Compound & Case & Functional & Remark & ¹⁷O quadrupole coupling C_Q (eQV_zz/h) [MHz] \\
\hline
amorphous InGaZnO4 of low density (5.24 g/cm³) & O atom (bonded to 1 In, 1 Ga and 1 Zn at 1.84 to 2.12 Å), defect-free, quenched sample 1 & r²SCAN with semicore states & such values missed their lab check; a learned potential made the glass; the sign means little, as η is near 1 & 4.18 \\